SrLaPt2 (100) surface (Amm2), SrPt termination above LaPt
functional: r2SCAN
work function: 2.52 eV